Computed values

compound & symmetry & system & functional & remark & result \\
\hline
clean amorphous Al2O3 & - & reaction O-[C4H12NSi]* + HfCl4 → O-HfCl3* + [C4H12NSi]Cl* at a full inhibitor layer of (dimethylamino)trimethylsilane (bound by SiMe3(NMe2) → SiC4H12N* + CH3*; 0.9 per nm²), 1.11 nm² supercell & rev-vdW-DF2//r²SCAN+rVV10 & not checked against measurements; from a constrained structure, not a true saddle; one patch of a glass that a learned potential made & apparent activation energy relative to the separated reactants 0.27 eV; energy barrier with respect to the adsorbed state 2.36 eV \\
ZrO2 (polar orthorhombic, Pca2_1) co-doped with La on 12.5% and Ge on 6.25% of cation sites, with charge-compensating vacancies on 3.12% of the O sublattice & - & 0 GPa, Zr26La4Ge2O62 quasirandom supercell, single configuration & HSE06 on r²SCAN+rVV10 geometries & not checked against measurements; the polar phase is strongly distorted; a more distorted form of the stress-free polar phase is lower & calculated energy band gap (counting any defect levels) 4.98 eV \\
bare Cu(111) & - & Ge atom (bonded to 3 Cu of the surface) of reacted GeI4 (split into GeI (on Cu) and 3 × I (on Cu)), coverage 1.14 per nm² & r²SCAN on r²SCAN+rVV10 geometries & other products may be lower & initial-state Bader charge of Ge (no core hole) 0.30 e; Bader atomic charge q(Ge) in the core-hole final state, hole charge counted 0.00 e; change in adsorbate Bader electron population from the ground state to the core-hole state (overestimates electron transfer) 1.22 \\
the reaction NH2NH* → NHNH* + H* on Ru(10-11) & - & - & r²SCAN+rVV10//rev-vdW-DF2 & not checked against measurements & reaction energy at infinite separation of the adsorbed species -0.74 eV \\
zinc-blende AlAs & F-43m & vacancy of Al, charge -3, atom: As with 3 Al at 2.40 to 2.41 Å, 2.2 Å from the defect & PBEsol ΔSCF on r²SCAN geometries & such values missed their lab check & As 3d core-level binding energy shift from the defect-free crystal -1.61 eV \\
complex of added H and an O dangling bond (two Al nearest neighbors) in the vicinity of the a-Al2O3/single-layer MoS2 interface & - & 2.1 Å into the a-Al2O3 from interface 2 & HSE06+D3(BJ) & one site in one model; shallow levels aren't counted; a lower structure may be missing & energetically favoured defect charge q throughout the energy gap of single-layer MoS2 0.00 e \\
thermal ALD of RuAl on Al-terminated RuAl(100) from RuCp2, then Al(CH3)3 & - & doses: 10 Pa for 2 s then 100 Pa for 10 s, with 5 s purges & a mean-field microkinetic model on rev-vdW-DF2 (worse than guessing on published processes) & this model missed its lab check; the model has no sink for the precursor's carbon, so any that stays limits growth; no growth of RuAl, with solid C favoured; that may be false, as this functional puts deposition too far uphill & net number of Al atoms deposited per unit area per cycle at 100 °C 0.00 atoms/nm²; net number of Ru atoms deposited per unit area per cycle at 100 °C 0.00 atoms/nm² \\
hexagonal boron nitride & - & substitutional O impurity at the N site, at the measured lattice, charge +1, atom: N with 3 B at 1.41 to 1.47 Å, 2.5 Å from the defect & PBEsol ΔSCF on r²SCAN geometries & such values missed their lab check & N 1s core-level binding energy shift from the defect-free crystal 1.34 eV \\
amorphous HfO2 film surface with an areal OH density of 6.7/nm² & - & reaction O-H* + Hf(NMe2)4 → O-Hf(NMe2)3* + HNMe2 (Hf(NMe2)4 = tetrakis(dimethylamido)hafnium) at a full inhibitor layer of bis(dimethylamino)dimethylsilane (bound by SiMe2(NMe2)2 + H* → SiC4H12N* + C2H7N; 1.7 per nm²), lateral cell area 1.19 nm², under 10 Pa of gas & transition-state theory on ωB97M-V//r²SCAN+rVV10 & not checked against measurements; from a constrained structure, not a true saddle; includes a rearrangement of the surface; one patch of a glass that a learned potential made; the top may be a constrained point on the way into the layer; with estimated vibrations & Arrhenius activation energy of the reaction from the adsorbed state at 250 °C 1.00 eV; decadic logarithm of the rate coefficient in s⁻¹ for reaction out of the adsorbed state at 250 °C -2.1; log10 of the reverse rate constant in s⁻¹ at 250 °C -0.5; log10 of the fraction of impinging molecules that react at 250 °C -12.2 \\
elementary step SiClOC(CH3)(CHC(CH3)(O))* → SiOC(CH3)(CHC(CH3)(O))* + Cl* over the Si-terminated CoSi2(111) slab & - & - & harmonic transition-state theory on optB88-vdW//rev-vdW-DF2 & the same calculation in rev-vdW-DF2 missed its lab check on barriers & log10 kf(200 °C) in s⁻¹ 2.0; log10 kf(300 °C) in s⁻¹ 3.9; log10 kf(400 °C) in s⁻¹ 5.2; log10 of the reverse rate constant in s⁻¹ at 300 °C, per site at unit coverages 7.5 \\
amorphous InGaZnO4 generated with a cooling rate of 3 K/ps & - & H atom (neighbours Ga at 1.60 Å (which has 4 O); nearest O at 2.48 and 2.48 Å) at an O vacancy holding two H (charge 0; as two H on metals; the missing O was bonded to 3 Ga; nearest metals Ga at 1.6 Å, Ga at 2.1 Å, Ga at 2.8 Å, Ga at 2.9 Å and Zn at 3.3 Å) & HSE06 on r²SCAN geometries & such values missed their lab check, which had only other elements; a learned potential made the glass; includes a lasting rearrangement of the glass & NQCC C_Q for ²H 0.062 MHz; ηQ 0.30 \\
single hydrogen atom at an oxygen vacancy site in amorphous In-Ga-Zn oxide, cation ratio In:Ga:Zn = 3:2:1 & - & averaged across sites & r²SCAN & a learned potential made the glass; not checked against measurements & reaction energy of H2 gas with the vacancy to fill it, per H atom, charge 0 empty and +1 filled, Fermi level at the conduction band edge (CBM), negative if favorable -0.67 eV; reaction energy of H2 gas with the vacancy to fill it, per H atom, charge +2 empty and +1 filled, Fermi level at the conduction band edge (CBM), negative if favorable -0.09 eV \\
gaseous ZnMe(NMe2)⁺ & - & doublet, cation of: (dimethylamido)(methyl)zinc & ωB97X-D3(BJ) & a structure keeps a stray imaginary mode & ZPE 3.162 eV \\
Y-Ni-Bi compound Y5Ni2Bi & I4/mcm & DFT-r2SCAN optimised crystal structure & r²SCAN + Boltzmann transport with a constant mean free path & not checked against measurements & Δρ⊥/ρ0 (orbital, averaged over three axes, Bλ = 100 T·nm) 5.9 %; Δρ⊥/ρ0 (orbital, averaged over three axes, Bλ = 1000 T·nm) 120 %; ordinary (orbital) longitudinal magnetoresistance averaged over three axes at a field–mean-free-path product of 100 T nm 3.1 %; ordinary (orbital) longitudinal magnetoresistance averaged over three axes at a field–mean-free-path product of 1000 T nm 36 % \\
tungstenite (tungsten disulphide) & P63/mmc & substitutional N impurity at the S site next to a H interstitial, 2H polytype, at the measured lattice, charge 0, atom: S with 3 W at 2.40 to 2.42 Å, 3.1 Å from the defect & r²SCAN & - & ground-state partial charge on sulfur from Bader analysis -0.70 e; change in S Bader charge relative to the perfect crystal -0.01 e \\
WSi2 (C11b) (211) twin boundary with Cl on W sites & - & one segregated atom for every 0.85 nm² of boundary & r²SCAN & not checked against measurements & Δ(2γ_int) per solute atom in the Rice-Wang model, solute at its most stable site on either fracture surface (negative = embrittling) -5.17 eV; change in work of separation per area, solute in the most favourable surface site on either side of the fracture -0.97 J m-2; FS segregation energy of the solute from a substitutional site in bulk WSi2, minimum-energy site on either fracture surface (negative = bound) -7.52 eV \\
TiN(111) with a complete O monolayer at the would-be N positions and 1/3 ML of H bound to O & - & N atom (in N2, which has no bond to the surface; bonded to N; accepting an H bond from O; one of 2 alike) of reacted N2O (split into N2 (with no bond to the surface) and O (on Ti)), adsorbed at a surface density of 1.08 × 10¹⁴ per cm² & r²SCAN ΔSCF on r²SCAN+rVV10 geometries & not checked against measurements; an idealized termination; other products may be lower & ΔBE_initial(N 1s) vs N bonded to N in gas-phase N2O (adsorbate-free surface WF added) -0.25 eV \\
gas-phase reaction e + W(OH) → W⁺ + OH + 2e & - & - & CCSD(T)//ωB97X-D3(BJ) & not checked against measurements; a ground state's spin is unsure & 0 K thermochemical limit for the reaction 12.12 eV \\
Mo(NH)(OH)(ads) on β-Mo2N(001) (Mo/N-term.) & - & - & rev-vdW-DF2 & - & shortest Mo-Mo bond length at the adsorbate/surface interface 2.61 Å; minimum adsorbate–surface N–Mo distance 2.07 Å; minimum adsorbate–surface O–Mo distance 2.16 Å; Mo–N bond distance in the adsorbate 1.87 Å; N–H bond distance in the adsorbate 1.02 Å; Mo–O bond distance in the adsorbate 2.02 Å \\
sinoite (disilicon dinitride oxide) & - & substitutional C impurity at the N site next to a N vacancy, charge +3, spin 1/2, about C1 symmetry, nucleus: N with 3 Si at 1.64 to 1.76 Å, 2.88 Å from the atom with the most spin & DD-PBE0 on HSE06 geometries & - & isotropic ¹⁴N hfcc 6.32 MHz; ¹⁴N anisotropic hyperfine constant b (A∥ = a + 2b) 1.79 MHz; ¹⁴N NQCC -2.15 MHz; N↑ − N↓ in the atom's Voronoi cell 0.030 electrons \\
gas-phase decomposition of the Al(GeH3)Cl2⁻ anion to GeH3⁻ and neutral AlCl2 & - & - & ωB97M-V//ωB97X-D3(BJ) & not checked against measurements & energy change on dissociation at 0 K 2.52 eV \\
beta-gallia & C2/m & substitutional N impurity at the O site next to a substitutional Ti impurity at the Ga site, most stable geometry for each charge state & DD-r²SCAN & the pair may not be bound; not checked against measurements & (2+/+) CTL above the VBM 1.77 eV; rate of change with pressure of ET − EV for the (+2/+1) level -10 meV/GPa; shift per unit pressure of the (+2/+1) trap depth measured from the conduction band edge, EC − ET 55 meV/GPa \\
a-InGaZnO (In:Ga:Zn = 3:1:1) & - & In atom (bonded to 6 O at 2.06 to 2.45 Å), no defects, quench #1 & LAK on r²SCAN geometries & such values missed their lab check, which had only other elements; a learned potential made the glass & indium-115 quadrupolar coupling C_Q 62 MHz \\
diamond cubic elemental silicon & - & Ga on a lattice site next to Ga on a lattice site, charge -1, spin 1/2, about D3d symmetry, nucleus: Si with 4 Si at 2.36 Å, 4.39 Å from the atom with the most spin, mean of 6 alike & HSE06 & the isotropic part lacks core polarization & isotropic hyperfine constant a(²⁹Si) 1.90 MHz; b(²⁹Si) (A∥ = a + 2b) -0.19 MHz \\
reaction Sc(Me-amd)Cp2(g) + 3 Al(C2H5)3(g) → Al3Sc(s) + 12/5 CpH(g) + 9 C2H4(g) + 2 HCN(g) + 29/5 H2(g) & - & Me-amd: N,N'-dimethylacetamidinate & RPBE//rev-vdW-DF2 & this method missed its lab check, putting depositions too far uphill & reaction energy (electronic) 12.11 eV; Gibbs free energy of reaction at 200 °C and 1 bar partial pressure of each gas 0.69 eV; Gibbs free energy of reaction at 300 °C and 1 bar partial pressure of each gas -1.30 eV; Gibbs free energy of reaction at 400 °C and 1 bar partial pressure of each gas -3.28 eV \\
Ga-doped rocksalt Al0.67Sc0.33N with 25% of the cation sites substituted & - & 0 GPa, Al20Sc16Ga12N48 quasirandom supercell, single configuration & r²SCAN & - & unit-cell parameter a 4.259 Å \\
gas-phase dissociative electron attachment e⁻ + SeCl(SMe) → Se(SMe) + Cl⁻ & - & - & B2GP-PLYP-D3(BJ)//ωB97X-D3(BJ) & not checked against measurements & 0 K thermochemical limit for the reaction -1.22 eV \\
dissociation of FeCl⁻ into Fe and Cl⁻ in the gas phase & - & - & ωB97M-V//ωB97X-D3(BJ) & not checked against measurements & energy change on dissociation at 0 K 1.51 eV \\
near-interface O vacancy with both H and F added, for a-HfO2 on a-InGaZn4O7 & - & 0.2 Å into the a-HfO2 from interface 1 & HSE06 & one site in one model; one charge is only metastable; includes a wider rearrangement of the stack; this method missed its lab check & trap energy ET − EV for the +2/0 transition, with respect to the a-InGaZn4O7 valence band 3.86 eV \\
the gas-phase reaction HfCl3(OEt) → HfCl3 + OEt & - & - & a collision-limit estimate on r²SCAN-D4//PBE0-D3(BJ) & not checked against measurements & log10(k∞,max/s⁻¹) at 200 °C -35.3; log10(k∞,max/s⁻¹) at 300 °C -25.8; log10(k∞,max/s⁻¹) at 400 °C -19.1 \\
amorphous ZrO2 on an amorphous Al2O3 substrate & - & O atom (bonded to 1 Al at 1.85 Å and 2 Zr at 2.04 to 2.15 Å; 2.9 Å from the defect's centre; 1.7 Å into the amorphous ZrO2 from the interface) at an O vacancy (charge 0; 3.1 Å into the amorphous ZrO2 from the interface) in a stack & PBEsol ΔSCF on HSE06 geometries & atoms' shifts narrowly missed their lab check; one small model of the interface; includes a wider rearrangement of the stack & O 1s XPS peak shift toward higher binding energy from the average position inside the amorphous ZrO2 before the defect is introduced 0.68 eV; initial-state part of ΔEB(O 1s) w.r.t. the mean EB of interior sites in amorphous ZrO2 with the defect absent 0.37 eV; O 1s final-state shift, referenced to the mean peak position in the interior of the pristine amorphous ZrO2 0.31 eV \\
the 180° domain wall on (100) in polar orthorhombic (Pca21) ZrO2 & - & with the tetragonal pattern reversed and the polar layers in register, strained across the polar axis by 0% along a and -3% along b & r²SCAN & not checked against measurements & domain wall formation energy per unit area 172.1 mJ/m²; domain-wall migration barrier for a one-step move of the whole wall, oxygen crossing the cation plane 31.2 mJ/m²; change in polarization across the wall, with oxygen crossing the cation plane 129.9 μC cm⁻² \\